{"compound": "Sr2MgIr4Ge3", "space_group": "P-4m2", "system": "lithium incorporated on the magnesium sublattice (Li_Mg), on 1 of 4 sublattice sites", "method": "DFT-r2SCAN", "a [angstrom]": 4.225, "c [angstrom]": 10.54, "avg. dopant–NN distance (4 neighbors) [angstrom]": 2.538, "relative change in volume per atom [%]": -0.746}
{"compound": "ordered Ga0.2In0.6Al0.2N", "space_group": "Imm2", "method": "DFT-HSE06", "a [angstrom]": 3.360, "b-axis lattice constant [angstrom]": 3.360, "c [angstrom]": 23.86, "ρ [g cm⁻³]": 6.301, "average nearest-neighbor distance ⟨dNN⟩ [angstrom]": 2.043, "average distance between Ga and its 4 nearest neighbours [angstrom]": 1.983}
{"compound": "Ca8Bi5S", "space_group": "I-4", "method": "DFT-r2SCAN", "a [angstrom]": 9.446, "c [angstrom]": 9.697}
{"compound": "AgCuInGaSe2Te2", "space_group": "C2", "method": "DFT-HSE06", "a [angstrom]": 8.556, "b-axis lattice constant [angstrom]": 12.07, "c [angstrom]": 6.047, "ρ [g cm⁻³]": 5.716, "average nearest-neighbor distance ⟨dNN⟩ [angstrom]": 2.553, "average distance between In and its 4 nearest neighbours [angstrom]": 2.704}
{"compound": "Y2ScN3", "space_group": "P-3m1", "method": "DFT-HSE06", "a [angstrom]": 3.364, "c [angstrom]": 8.235}
{"compound": "SrMg2Cu2Sn2", "space_group": "R-3m", "system": "silver incorporated on the magnesium sublattice (Ag_Mg), on 1 of 8 sublattice sites", "method": "DFT-r2SCAN", "a [angstrom]": 4.514, "c [angstrom]": 26.67, "avg. dopant–NN distance (10 neighbors) [angstrom]": 2.914, "relative change in volume per atom [%]": -0.671}
{"compound": "ordered Mg0.25Cd0.75Te", "space_group": "Pmm2", "system": "iodine incorporated on the tellurium sublattice (I_Te) (next to 4 Cd), x_I = 25%", "method": "DFT-r2SCAN", "a [angstrom]": 4.697, "b-axis lattice constant [angstrom]": 9.466, "c [angstrom]": 6.726, "avg. dopant–NN distance (4 neighbors) [angstrom]": 3.102, "relative change in volume per atom [%]": 7.180}
{"compound": "V2Ir3Al", "space_group": "P4/mmm", "system": "cadmium incorporated on the aluminum sublattice (Cd_Al), on 1 of 4 sublattice sites", "method": "DFT-r2SCAN", "a [angstrom]": 2.805, "c [angstrom]": 10.58, "avg. dopant–NN distance (12 neighbors) [angstrom]": 2.741, "relative change in volume per atom [%]": 2.085}
{"compound": "SrLaAg10", "space_group": "Pmmm", "method": "DFT-r2SCAN", "a [angstrom]": 4.624, "b-axis lattice constant [angstrom]": 5.669, "c [angstrom]": 9.806}
{"compound": "Sn3PtS5Se3", "space_group": "Pm", "system": "P substituting for S (site 1 of 5), 1 in 10", "method": "r2SCAN+D3(BJ)", "a [angstrom]": 6.431, "b-axis lattice constant [angstrom]": 3.729, "c [angstrom]": 11.44, "avg. dopant–NN distance (3 neighbors) [angstrom]": 2.577, "relative change in volume per atom [%]": -1.957}
{"compound": "WFePd6", "space_group": "P4/mmm", "method": "DFT-r2SCAN", "a [angstrom]": 3.895, "c [angstrom]": 7.728}
{"compound": "Nb2TiC3", "space_group": "C2/m", "method": "DFT-r2SCAN", "a [angstrom]": 5.430, "b-axis lattice constant [angstrom]": 9.404, "c [angstrom]": 5.437}
{"compound": "Sr2CuO2At", "space_group": "R-3m", "system": "Ni substituting for Cu, 1 in 4", "method": "DFT-r2SCAN", "a [angstrom]": 4.138, "c [angstrom]": 29.90, "avg. dopant–NN distance (2 neighbors) [angstrom]": 1.761, "relative change in volume per atom [%]": -0.055}
{"compound": "Ir2Ni", "space_group": "I4/mmm", "system": "Co substituting for Ni, 1 in 9", "method": "DFT-PBEsol", "a [angstrom]": 2.678, "c [angstrom]": 10.80, "avg. dopant–NN distance (12 neighbors) [angstrom]": 2.608, "relative change in volume per atom [%]": 0.039}
{"compound": "antifluorite magnesium silicide", "system": "molybdenum incorporated on the magnesium sublattice (Mo_Mg), on 1 of 16 sublattice sites", "method": "DFT-PBEsol", "a [angstrom]": 6.275, "avg. dopant–NN distance (4 neighbors) [angstrom]": 2.563, "relative change in volume per atom [%]": -2.387}
{"compound": "W2TiMoS8", "space_group": "P3m1", "system": "bismuth incorporated on the molybdenum sublattice (Bi_Mo), on 1 of 4 sublattice sites", "method": "r2SCAN+D3(BJ)", "a [angstrom]": 3.252, "c [angstrom]": 24.44, "avg. dopant–NN distance (6 neighbors) [angstrom]": 2.602, "relative change in volume per atom [%]": 2.614}
{"compound": "BeCd3O4", "space_group": "Pmn21", "system": "bismuth incorporated on the cadmium sublattice (Bi_Cd) (site 2 of 2), on 1 of 12 sublattice sites", "method": "DFT-r2SCAN", "a [angstrom]": 6.696, "b-axis lattice constant [angstrom]": 5.911, "c [angstrom]": 5.415, "avg. dopant–NN distance (4 neighbors) [angstrom]": 2.245, "relative change in volume per atom [%]": 1.652}
{"compound": "LaCu2Sb2S2O4", "space_group": "Fmmm", "system": "Mn substituting for Cu, 1 in 6", "method": "r2SCAN+rVV10", "a [angstrom]": 5.420, "b-axis lattice constant [angstrom]": 5.422, "c [angstrom]": 23.78, "avg. dopant–NN distance (4 neighbors) [angstrom]": 2.339, "relative change in volume per atom [%]": 0.810}
{"compound": "InAu2SbBi2", "space_group": "R3m", "method": "DFT-PBEsol", "a [angstrom]": 4.716, "c [angstrom]": 24.65, "ρ [g cm⁻³]": 11.00, "average nearest-neighbor distance ⟨dNN⟩ [angstrom]": 2.899, "closest atom–atom distance [angstrom]": 2.843}
{"compound": "GdVO4", "space_group": "I41/a", "method": "DFT-PBEsol", "a [angstrom]": 5.046, "c [angstrom]": 11.29, "ρ [g cm⁻³]": 6.291, "average nearest-neighbor distance ⟨dNN⟩ [angstrom]": 1.831, "closest atom–atom distance [angstrom]": 1.722, "experiment": "GdVO4 (I41/amd): density = 5.47 g/cm³ (single crystal)"}
{"compound": "ThPdPb", "space_group": "F-43m", "system": "Pt substituting for Pd, 1 in 8", "method": "DFT-r2SCAN", "a [angstrom]": 6.843, "avg. dopant–NN distance (8 neighbors) [angstrom]": 2.969, "relative change in volume per atom [%]": 0.149}
{"compound": "Y3ScO6", "space_group": "Cmc21", "method": "DFT-HSE06", "a [angstrom]": 8.901, "b-axis lattice constant [angstrom]": 10.92, "c [angstrom]": 5.523}
{"compound": "zirconium silicate (ZrSiO4)", "space_group": "I41/amd", "system": "palladium incorporated on the silicon sublattice (Pd_Si), on 1 of 6 sublattice sites", "method": "DFT-r2SCAN", "a [angstrom]": 6.636, "c [angstrom]": 6.142, "avg. dopant–NN distance (4 neighbors) [angstrom]": 1.868, "relative change in volume per atom [%]": 2.811}
{"compound": "ordered Si0.5Ge0.3125Sn0.1875", "space_group": "Cm", "method": "DFT-r2SCAN", "a [angstrom]": 17.59, "b-axis lattice constant [angstrom]": 4.025, "c [angstrom]": 13.45}